Calculated properties

Crystal & Symmetry & System & Functional & Relative change in the (001) interplanar spacing [%] \\
\hline
ordered GaP0.2As0.8 & I-4 & biaxial ε_∥ = -0.75%, (001) plane & DFT-PBE & 0.625 \\
ordered Zr0.5Hf0.5O2 & P-4m2 & biaxial ε_∥ = +1%, (001) plane & DFT-PBE & -0.392 \\
Sr2PbTi3O9 & P4/mmm & +0.5% biaxial strain in the (001) plane & DFT-r2SCAN & -0.334 \\
Sn2Al2FeMn & P-4m2 & biaxial ε_∥ = -3.6%, (001) plane & DFT-PBEsol & 2.186 \\